DFT results

LC-ωPBE run on InHg2AgTe2Se2 (space group Fmm2) finished: mixing energy relative to AgHg2InSe4 and AgHg2InTe4 in the I-42m structure = 13.71 meV atom⁻¹